Simulation summary

We ran HSE06-D3(BJ)//r2SCAN+rVV10 on a neutral S atom on Ge's site in adsorbate-free Ge(001)-(2×1) strained biaxially by −3.0% in the surface plane (A = 1.20 nm² per surface cell) (remark: r2SCAN+rVV10 missed its lab check; includes a rearrangement of the surface; its electronic state is in doubt; the dopant has lost some of that site's bonds) and found that its segregation energy from the ninth atomic layer to the third atomic layer (between the dimer rows) (negative if favourable) is -0.83 eV and its segregation energy from the ninth atomic layer to the fourth atomic layer (under a dimer row) (negative if favourable) is -1.20 eV.